DFT results

Task: estimate the r²SCAN+U result for ErNi2ScO5 (P21/c, no. 14).
Answer: ρ_calc 7.09 g/cm³ and formation energy with respect to competing phases 43 meV/atom

Q: What does r²SCAN+rVV10 give for Zn5CN2 (P1)?
A: The ρ_calc is 5.58 g/cm³, the formation energy with respect to competing phases is 36 meV/atom, the cohesion energy is 3.26 eV per atom and the Fermi-level density of states is 0.10 per eV per atom.

Task: estimate the r2SCAN meta-GGA result for Ba4Zn3Fe2Si3O16 (P21, no. 4).
Answer: ρ_calc 4.78 g/cm³ and cohesion energy 5.52 eV per atom

Q: What does r2SCAN meta-GGA give for Cu2RuWO6 (P-1, no. 2)?
A: The ρ_calc is 7.76 g/cm³, the formation energy with respect to competing phases is 68 meV/atom, the cohesion energy is 5.28 eV per atom and the Fermi-level density of states is 0.10 per eV per atom.

Q: What does r2SCAN meta-GGA give for MoCu6 (P-1)?
A: The ρ_calc is 9.30 g/cm³, the formation energy with respect to competing phases is 38 meV/atom, the cohesion energy is 4.10 eV per atom and the Fermi-level density of states is 0.33 per eV per atom.

Q: What does r2SCAN meta-GGA give for Ti2Fe3Ga (P63/mmc)?
A: The ρ_calc is 6.84 g/cm³, the formation energy with respect to competing phases is -28 meV/atom, the cohesion energy is 4.68 eV per atom and the Fermi-level density of states is 0.48 per eV per atom.

Task: estimate the r²SCAN+rVV10 result for Ti3Cu3Sb4 (P-3m1, no. 164).
Answer: ρ_calc 7.00 g/cm³, formation energy with respect to competing phases 24 meV/atom, cohesion energy 4.18 eV per atom and Fermi-level density of states 0.44 per eV per atom

Q: What does r2SCAN meta-GGA give for Li2SiO3 (Cmc21, no. 36)?
A: The ρ_calc is 2.55 g/cm³, the formation energy with respect to competing phases is -42 meV/atom and the cohesion energy is 5.46 eV per atom.
Experimentally, Li2SiO3 (Cmc21) has a density of 2.52 g/cm³ (298 K).